Q: What does LDA give for Sb replacing Ge (site 4 of 4) in Y3Fe2Ge7 (space group P2/m) (1 in every 14 substituted) (remark: doubtful: it includes the strain energy of another functional's geometry)?
A: The ΔE_sub is 0.58 eV.

Q: What does HSE06 give for Li replacing Au in Au3Ag7Zn (space group P3) (1 in every 9 substituted) (remark: doubtful: it includes the strain energy of another functional's geometry)?
A: The ΔE_sub is -0.54 eV.

Task: estimate the PBEsol+D3 result for Se replacing P in ZnSnPSb (space group I2_12_12_1) (1 in every 8 substituted) (remark: doubtful: it includes the strain energy of another functional's geometry).
Answer: ΔE_sub -0.11 eV

Task: estimate the r²SCAN result for Hf substituting for Bi (site 2 of 2) in BiTaO4 (space group P-1) (1 in 4) (remark: doubtful).
Answer: ΔE_sub -4.34 eV